Calculated properties

BeHF in P-1, orbitals: Be F H | r2SCAN+rVV10 | proportion of beryllium s states at the bottom of the conduction band of a free-standing single layer 1 % | Be p-projected share of the lowest unoccupied states of the isolated monolayer 94 % | proportion of fluorine s states at the bottom of the conduction band of a free-standing single layer 1 % | F p-projected share of the lowest unoccupied states of the isolated monolayer 1 % | proportion of hydrogen s states at the bottom of the conduction band of a free-standing single layer 0.0 %